DFT results

crystal, space group, system, functional, remark, result
InGa2Al3N6, P3m1, "neutral In interstitial, supercell of 36 atoms", DFT-LDA, doubtful, net spin magnetic moment per cell 0.500 μB; highest spin magnetic moment among all atomic sites 0.104 μB
Zr3GeO8, I-42m, "Nb substituting for Zr (4-fold site), 1-in-6 replacement", RPBE, -, net spin magnetic moment per cell 1 μB; highest spin magnetic moment among all atomic sites 0.413 μB
B4NP3, Pmm2, "neutral Li interstitial, supercell of 32 atoms", r2SCAN meta-GGA, doubtful, net spin magnetic moment per cell 0.185 μB; highest spin magnetic moment among all atomic sites 0.008 μB
alpha-silicon nitride, -, "Ge substituting for N (site 2 of 4), 1-in-16 replacement", DFT (PBEsol), doubtful, net spin magnetic moment per cell 0.500 μB; highest spin magnetic moment among all atomic sites 0.079 μB
ordered Sc0.75In0.25N, Pmmm, "neutral Li interstitial, supercell of 32 atoms", SCAN, doubtful, net spin magnetic moment per cell 0.001 μB; highest spin magnetic moment among all atomic sites 0.000 μB
hexagonal zinc metatitanate, -, "Bi substituting for Ti, 1-in-8 replacement", DFT-LDA, -, net spin magnetic moment per cell 0.999 μB; highest spin magnetic moment among all atomic sites 0.188 μB
SnSSe, P-3m1, "Ta substituting for Sn, 12.5% Ta doping", DFT-LDA, doubtful, net spin magnetic moment per cell 0.001 μB; highest spin magnetic moment among all atomic sites 0.000 μB
zinc-blende GaP, F-43m, "neutral Ga vacancy, 32-atom cell", DFT (PBEsol), "doubtful: the moment doesn't fit the electron count, so bands are partly filled on this k-mesh", net spin magnetic moment per cell 1.889 μB; highest spin magnetic moment among all atomic sites 0.150 μB
magnesium metavanadate (MgV2O6), C2/m, "neutral vanadium vacancy defect, supercell of 27 atoms", DFT-LDA, -, net spin magnetic moment per cell 1 μB; highest spin magnetic moment among all atomic sites 0.976 μB
Pb3S2Se, P-1, "neutral Se antisite on the Pb site (next to 5 S and 1 Se), supercell of 36 atoms", DFT-LDA, doubtful, net spin magnetic moment per cell 0.000 μB; highest spin magnetic moment among all atomic sites 0.000 μB
ordered Mg0.25Cd0.25Zn0.5S, R3m, "P substituting for S (next to 1 Mg and 3 Zn), 6.25% P doping", DFT (PBE), "doubtful: the moment doesn't fit the electron count, so bands are partly filled on this k-mesh", net spin magnetic moment per cell 0.560 μB; highest spin magnetic moment among all atomic sites 0.116 μB
Na3Cl2I, P-3m1, "neutral H interstitial, +2.4% biaxial epitaxial strain on (0001) (ordered-phase indexing), 24-atom simulation cell", DFT-LDA, -, net spin magnetic moment per cell 1 μB; highest spin magnetic moment among all atomic sites 0.168 μB
hexagonal Na3P, P63/mmc, "Se substituting for P, 1 in 6", DFT (PBE), doubtful, net spin magnetic moment per cell 0.110 μB; highest spin magnetic moment among all atomic sites 0.003 μB
Cd2Sn2GeO8, P-1, "vanadium substituting for Sn, 1-in-4 replacement", DFT (PBEsol), doubtful: it relaxed to a cell whose proportions differ from the given one's by over 8%, net spin magnetic moment per cell 0.927 μB; highest spin magnetic moment among all atomic sites 0.885 μB
MoSeTe, P-3m1, "Br substituting for Te, ε_biaxial = +1.2%, strain plane (0001) in the ordered-cell basis, doping level 1/8", rev-vdW-DF2, doubtful, net spin magnetic moment per cell 0.285 μB; highest spin magnetic moment among all atomic sites 0.076 μB
InGa3Se3S, P3m1, "I substituting for Se (site 1 of 3), 1 in 12", PBE+D3(BJ), "doubtful: the moment doesn't fit the electron count, so bands are partly filled on this k-mesh", net spin magnetic moment per cell 0.556 μB; highest spin magnetic moment among all atomic sites 0.034 μB
CaFeP2O7, P-1, "Ge substituting for P (site 1 of 2), 1-in-8 replacement", r2SCAN meta-GGA, -, net spin magnetic moment per cell 17 μB; highest spin magnetic moment among all atomic sites 3.614 μB
ordered Ga1.5Al0.5O3, Cm, "Sn substituting for Ga (site 3 of 3), 1-in-9 replacement", r2SCAN meta-GGA, doubtful, net spin magnetic moment per cell 0.466 μB; highest spin magnetic moment among all atomic sites 0.058 μB
ordered K0.5Li0.5TaO3, R3, "neutral Li antisite on the Ta site (site 1 of 2), supercell of 30 atoms", DFT (PBE), "doubtful: the moment doesn't fit the electron count, so bands are partly filled on this k-mesh", net spin magnetic moment per cell 2.901 μB; highest spin magnetic moment among all atomic sites 1.005 μB
CdZn3O4, R3m, "N substituting for O (site 4 of 4), 25% N", DFT-LDA, doubtful, net spin magnetic moment per cell 0.118 μB; highest spin magnetic moment among all atomic sites 0.075 μB
kyanite (Al2SiO5), P-1, "neutral Al antisite on the Si site (site 1 of 2), supercell of 32 atoms", DFT-LDA, "doubtful: the moment doesn't fit the electron count, so bands are partly filled on this k-mesh", net spin magnetic moment per cell 0.898 μB; highest spin magnetic moment among all atomic sites 0.207 μB
TiNbCo4, F-43m, "Zr substituting for Nb, 1-in-4 replacement", DFT (PBEsol), doubtful, net spin magnetic moment per cell 3.79 μB; highest spin magnetic moment among all atomic sites 0.266 μB
Hf2ZrS3Se3, P3m1, "Sb substituting for Se (site 3 of 3), 1-in-12 replacement", DFT (PBE), "doubtful: the moment doesn't fit the electron count, so bands are partly filled on this k-mesh", net spin magnetic moment per cell 0.555 μB; highest spin magnetic moment among all atomic sites 0.275 μB
Ba2TiMnO6, Fm-3m, "neutral Ba vacancy defect, supercell of 30 atoms", DFT (PBEsol), not the ground state, net spin magnetic moment per cell 7 μB; highest spin magnetic moment among all atomic sites 2.230 μB
K5Te3, I4/m, "neutral K vacancy defect (15-fold site), supercell of 32 atoms", DFT (PBE), -, net spin magnetic moment per cell 0.999 μB; highest spin magnetic moment among all atomic sites 0.111 μB
W2S3Se, P3m1, "Ta substituting for W (next to 3 S and 3 Se), 1 in 8", DFT (PBE), doubtful, net spin magnetic moment per cell 0.000 μB; highest spin magnetic moment among all atomic sites 0.000 μB
LiCuAl10O16, P2/m, "Zn substituting for Al (site 4 of 5), 1 in 10", PBE+D3(BJ), -, net spin magnetic moment per cell 1 μB; highest spin magnetic moment among all atomic sites 0.622 μB
Li16Nb2N8O, R-3, "neutral Li vacancy defect (next to 5 Li and 4 N), supercell of 27 atoms", DFT (PBE), -, net spin magnetic moment per cell 1 μB; highest spin magnetic moment among all atomic sites 0.200 μB
zinc-blende AlP, F-43m, "Pb substituting for Al, 1 in 16", PBE0, doubtful, net spin magnetic moment per cell 0.500 μB; highest spin magnetic moment among all atomic sites 0.020 μB
ordered Cd0.5Zn1.5SnO4, Imm2, "neutral Cd antisite on the Sn site, supercell of 28 atoms", vdW-DF-cx, "doubtful: a missing or small moment may come from starting with too little spin, or none", net spin magnetic moment per cell 0.000 μB; highest spin magnetic moment among all atomic sites 0.000 μB
ScInAl2O6, R3, "Cd substituting for Al (site 1 of 2), 1-in-8 replacement", r2SCAN meta-GGA, doubtful, net spin magnetic moment per cell 1 μB
InGaAl2O6, R3, "neutral Ga vacancy, 40-atom cell", DFT (PBEsol), -, net spin magnetic moment per cell 3 μB; highest spin magnetic moment among all atomic sites 0.364 μB